compound & symmetry & case & functional & remark & result \\
\hline
Ca$_{2}$CuFeO$_{3}$S(100) surface & P4/nmm & slab thickness = 7.5 Å & HISS & - & net magnetic moment μ 0.62 μ_B/atom \\
Rb2SrSn2S4 & C2/m & - & evGW0@PBEsol & - & calculated band-gap energy 1.83 eV \\
Pd$_{3}$Cu(0001) surface & P6$_{3}$/mmc & slab thickness = 4.4 Å & HSE & doubtful & density of states N(E) averaged over approximately E$_{F}$ ± 0.2 eV 0.813 states/eV per atom \\
CuV$_{2}$F$_{12}$ & - & O replacing F (O$_{\mathrm{F}}$) (site 6 of 6) in a sheet, 2.08% O substitution & GGA-PBEsol & doubtful & E$_{vac}$ − E$_{F}$ 8.15 eV \\
LuPdSn & P31m & Sc replacing Lu (Sc$_{\mathrm{Lu}}$), substitution level 1/9 & GGA-PBEsol & - & density of states N(E) averaged over approximately E$_{F}$ ± 0.4 eV 0.358 states/eV per atom \\
MgYPdAg(110) surface & F-43m & slab thickness = 16.8 Å & r²SCAN & - & density of states N(E) averaged over approximately E$_{F}$ ± 0.2 eV 0.623 states/eV per atom \\
Zr3Ti3CoSeS & P-6 & - & HSE & - & atomic volume 16.5 A^3/atom \\
CuPSe(001) surface & Pnma & slab thickness = 8.0 Å & r²SCAN & - & density of states N(E) averaged over approximately E$_{F}$ ± 0.2 eV 0.554 states/eV per atom \\
SrCuBi(11-20) surface & R3m & slab thickness = 9.1 Å & r²SCAN & - & conduction band minimum below the vacuum level 3.14 eV \\
Rb$_{2}$KCoH$_{6}$(110) surface & Fm-3m & slab thickness = 11.7 Å & HSE & - & calculated smallest valence-to-conduction band gap at the same k-point 3.030 eV \\
RbKMg$_{2}$Bi$_{2}$ & P4mm & - & GGA-PBEsol & - & atomic volume 34.1 A^3/atom \\
WTi$_{2}$O$_{6}$ & - & (10-10) thin film, slab thickness of about 13 Å, indexed in the ordered cell, Ti atoms nearest the surface replaced with Mo & GGA-PBEsol & - & average nearest-neighbor distance 1.925 Å; distance between the outermost atomic planes 11.27 Å; distance from a substituted site to the nearest host atom in the film 1.911 Å \\
rock-salt InP & - & Ca replacing In (Ca$_{\mathrm{In}}$), substitution level 1/16 & GGA-PBEsol & - & substitution energy -1.77 eV \\
La2Y4Sn3O2 & I4/mmm & (101) surface, 4.6 Å film & vdW-DF2 & - & density of states N(E) averaged over approximately E$_{F}$ ± 0.2 eV 0.818 states/eV per atom \\
MgPb$_{3}$Sn$_{2}$Se$_{6}$ & P3m1 & - & BEEF-vdW & - & Hill shear modulus 25.08 GPa; Hill-averaged Young's modulus 63.70 GPa; elastic stiffness c11 74.05 GPa; elastic stiffness c12 29.55 GPa \\
IrBiO4 & P21/c & (001) surface, 11.0 Å film & r²SCAN & - & average nearest-neighbor distance 1.980 Å; extent of the slab's atomic coordinates along the surface normal 10.01 Å; closest atom–atom distance 1.855 Å \\
ZrCoGe & P4/nmm & - & vdW-DF2 & - & atomic volume 16.9 A^3/atom \\
NbNi$_{2}$(001) surface & I4/mmm & slab thickness = 11.7 Å & r²SCAN & doubtful: the average over energy may be far from the value at the Fermi level itself, and can even change the other way & density of states N(E) averaged over approximately E$_{F}$ ± 0.2 eV 0.727 states/eV per atom \\
Ba$_{2}$CaS$_{3}$(100) surface & Immm & slab thickness = 8.6 Å & GGA-PBEsol & - & conduction band minimum below the vacuum level 1.86 eV \\
BaTiF$_{6}$(11-20) surface & R-3m & slab thickness = 3.7 Å & HISS+SOC & - & calculated band-gap energy 8.13 eV \\
Mg$_{5}$InY$_{8}$Ga$_{2}$ & P4/mmm & middle one of the dopant pairs & PET-OMAD-S (machine-learned potential) & - & pair interaction energy (negative = attractive) -0.007 eV \\
La$_{2}$Ir$_{4}$CuGa$_{3}$ & P-4m2 & neutral vacant Ga site (Va$_{\mathrm{Ga}}$) (4-fold site), 30 atoms per supercell & r2SCAN+SOC & - & density of states N(E) averaged over approximately E$_{F}$ ± 0.4 eV 0.508 states/eV per atom \\
LaAgSeTe(11-20) surface & R-3m & slab thickness = 9.5 Å & HSE & - & average nearest-neighbor distance 2.823 Å; extent of the slab's atomic coordinates along the surface normal 7.777 Å; closest atom–atom distance 2.766 Å \\
Mn$_{6}$BGe$_{2}$ & P-62m & - & PBEsol+DMFT & - & largest persistent d-electron local moment in the paramagnet 2.876 Bohr magnetons; max. d-shell μ$_{inst}$ 3.198 Bohr magnetons \\
Sn$_{3}$Si$_{5}$Ge$_{8}$ & Pm & B replacing Si (B$_{\mathrm{Si}}$) (site 3 of 5), substitution level 1/10 & r2SCAN+rVV10 & - & substitution energy 1.11 eV \\
CdZnTe$_{2}$ & P-4m2 & neutral interstitial O atom (O$_{\mathrm{i}}$), 32-site supercell, all Δμ = 0 relative to the elemental phases & DFT-LDA & doubtful: it includes the strain energy of another functional's geometry & E$_{form}$ -1.06 eV \\
1T-NbS2 & P-3m1 & - & optB88-vdW & - & density of states N(E) averaged over approximately E$_{F}$ ± 0.4 eV 0.540 states/eV per atom \\
Zr$_{3}$CoAl$_{3}$Sn$_{2}$(10-10) surface & P-62m & slab thickness = 12.1 Å & MACE-MPA-0 (machine-learned potential) & - & surface energy γ 1.20 J/m^2 \\
LaYCrN$_{4}$ & P2$_{1}$/m & - & MACE-MPA-0 (machine-learned potential) & without LO-TO splitting & top zone-centre optical mode 851 1/cm \\
TaNb$_{4}$VN$_{6}$ & R3 & Ti replacing vanadium (Ti$_{\mathrm{V}}$), substitution level 1/4 & r²SCAN & - & density of states N(E) averaged over approximately E$_{F}$ ± 0.4 eV 0.239 states/eV per atom \\
RhPdNi$_{2}$Ge$_{2}$ & P4mm & - & HISS & - & density of states N(E) averaged over approximately E$_{F}$ ± 0.4 eV 0.264 states/eV per atom \\
Sr$_{3}$Pt$_{7}$Zn$_{2}$ & C2/m & In replacing Zn (In$_{\mathrm{Zn}}$), substitution level 1/6 & r²SCAN & - & lattice parameter along the a axis 9.680 Å; unit-cell parameter b 5.588 Å; c 9.158 Å; mean dopant–neighbour distance over the 6 closest atoms 2.669 Å; relative change in volume per atom 1.294 % \\